Relaxed structures from a DFT study of these cases, among others:
- the reaction HCl(g) → HCl(surface, split or whole) on a rearranged form of hydroxylated tetragonal SrTiO3(001), SrO-ended, with OH that bridge two Sr and lattice OH, after adsorbing 0.8 HCl per nm²
- the removal of one surface atom as H2O(g) on a rearranged form of hydroxylated tetragonal SrTiO3(001), SrO-ended, with OH that bridge two Sr and lattice OH, after adsorbing 0.8 HCl per nm²
- the reaction HCl(g) → HCl(surface, split or whole) on a rearranged form of hydroxylated tetragonal SrTiO3(001), SrO-ended, with OH that bridge two Sr and lattice OH, after adsorbing 1.7 HCl per nm²
- the removal of one surface atom as H2O(g) on a rearranged form of hydroxylated tetragonal SrTiO3(001), SrO-ended, with OH that bridge two Sr and lattice OH, after adsorbing 1.7 HCl per nm²
- the reaction HCl(g) → HCl(surface, split or whole) on a rearranged form of hydroxylated tetragonal SrTiO3(001), SrO-ended, with OH that bridge two Sr and lattice OH, after adsorbing 3.3 HCl per nm²
- the removal of one surface atom as SrCl2(g) on a rearranged form of hydroxylated tetragonal SrTiO3(001), SrO-ended, with OH that bridge two Sr and lattice OH, after adsorbing 3.3 HCl per nm²
- the removal of one surface atom as H2O(g) on a rearranged form of hydroxylated tetragonal SrTiO3(001), SrO-ended, with OH that bridge two Sr and lattice OH, after adsorbing 3.3 HCl per nm²
- the reaction HCl(g) → HCl(surface, split or whole) on a rearranged form of hydroxylated tetragonal SrTiO3(001), SrO-ended, with OH that bridge two Sr and lattice OH, after adsorbing 5.0 HCl per nm²

They can include metastable forms and reference structures, such as a clean host or a free molecule. Learned potentials proposed many of the starting structures, and made any amorphous part.

The surface at one coverage (Cl8H24O64Sr24Ti16), relaxed in r2SCAN+rVV10 with the first 52 atoms held:
136
Lattice="11.0046 0 0 0 11.0046 0 0 0 32" pbc="T T F"
H 7.202 3.811 2.001
H 1.052 4.454 2.002
H 1.699 9.312 2
H 6.559 9.95 2.001
O 7.132 3.881 2.954
O 1.125 4.382 2.954
O 1.627 9.383 2.953
O 6.628 9.88 2.954
H 2.567 8.441 3.75
H 5.689 10.823 3.749
H 8.071 2.937 3.75
H 0.185 5.322 3.752
O 5.189 0.32 4.47
O 8.568 2.433 4.471
O 10.689 5.822 4.472
O 3.065 7.939 4.47
Sr 2.659 0.046 4.571
O 10.838 0.168 4.592
O 2.918 2.586 4.591
Sr 0.096 2.71 4.569
Sr 5.461 2.849 4.569
Sr 2.797 5.41 4.571
Sr 8.16 5.549 4.572
O 5.336 5.67 4.591
O 8.421 8.091 4.593
Sr 5.598 8.211 4.57
Sr 10.963 8.352 4.569
Sr 8.299 10.91 4.571
O 6.912 4.096 6.231
O 1.341 4.164 6.23
O 1.41 9.598 6.231
O 6.843 9.667 6.232
Ti 10.989 0.018 6.427
O 6.875 1.38 6.446
Ti 2.769 2.735 6.428
O 9.629 4.127 6.438
Ti 5.487 5.519 6.428
O 1.373 6.882 6.445
Ti 8.273 8.237 6.431
O 4.128 9.629 6.438
Ti 5.491 0.014 6.511
O 1.373 1.379 6.488
Ti 8.268 2.739 6.513
O 4.128 4.127 6.488
Ti 10.993 5.516 6.512
O 6.875 6.882 6.488
Ti 2.765 8.243 6.513
O 9.63 9.63 6.49
O 4.135 1.363 6.721
O 9.615 1.387 6.721
O 4.112 6.889 6.72
O 9.636 6.866 6.723
Sr 2.756 0.019 8.449
O 8.124 2.863 8.412
O 0.117 5.363 8.418
O 5.629 5.373 8.441
Sr 2.768 5.48 8.447
Sr 8.256 5.506 8.448
O 2.608 8.38 8.409
O 5.623 10.87 8.42
Sr 8.272 10.999 8.45
Sr 0.014 2.729 8.497
Sr 5.514 2.758 8.498
O 2.587 2.882 8.467
Sr 5.525 8.243 8.492
Sr 0.002 8.266 8.495
O 8.104 8.411 8.464
O 0.129 10.883 8.464
O 9.587 1.348 10.222
O 4.115 1.393 10.249
O 4.076 6.854 10.21
O 9.61 6.905 10.242
Ti 0.045 0.025 10.349
O 9.554 4.155 10.329
Ti 5.548 5.525 10.329
Ti 8.278 8.255 10.341
O 4.06 9.674 10.331
O 1.4 1.331 10.41
O 6.854 1.373 10.369
Ti 2.786 2.75 10.353
Ti 8.312 2.767 10.378
O 4.099 4.137 10.385
Ti 0.061 5.456 10.384
O 6.903 6.846 10.361
O 1.34 6.882 10.394
Ti 2.814 8.274 10.354
O 9.616 9.633 10.416
Ti 5.575 10.974 10.391
O 6.852 4.096 10.508
O 1.342 9.603 10.537
O 1.378 4.175 10.558
O 6.88 9.676 10.551
Sr 2.765 0.015 12.259
O 5.457 5.419 12.331
Sr 2.779 5.507 12.305
Sr 8.212 5.554 12.264
O 10.763 5.697 12.329
O 2.72 8.17 12.343
Sr 8.295 10.991 12.288
O 5.353 0.239 12.391
O 8.163 2.58 12.382
O 2.994 2.651 12.404
O 8.482 8.176 12.43
Sr 0.069 8.266 12.416
O 10.898 10.91 12.442
Sr 5.542 2.839 12.513
H 3.599 8.243 12.773
H 2.185 2.745 12.947
H 10.939 4.945 12.93
H 5.474 6.201 12.914
H 0.006 0.694 12.996
H 8.846 2.791 13.038
H 7.687 8.263 12.985
H 5.503 10.494 12.994
Cl 5.465 8.236 13.69
Cl 0.328 3.054 13.919
Cl 1.055 6.848 14.822
Cl 7.8 4.634 14.903
Cl 3.978 5.042 14.929
O 5.663 2.27 15.033
Cl 2.461 10.35 15.032
Cl 7.601 10.854 15.029
H 6.236 1.478 15.152
H 6.215 3.019 15.331
H 3.924 2.317 15.912
Sr 3.613 7.825 15.941
H 2.751 1.327 15.997
O 3.009 2.234 16.241
H 6.178 9.576 16.162
Sr 1.559 4.294 16.3
H 9.447 4.45 16.259
O 5.568 9.161 16.808
O 10.151 4.523 16.942
H 9.85 5.235 17.514
H 5.825 9.526 17.658
Cl 2.582 6.272 18.086
